Calculated properties

TiAg2Se3 in Cmc21; MACE-MPA-0 (machine-learned potential); volume: 27 Å³ per atom
La2HoO4Cl in P4/mmm; SevenNet-0 (machine-learned potential) (remark: without LO-TO splitting); highest zone-center phonon: 522 cm⁻¹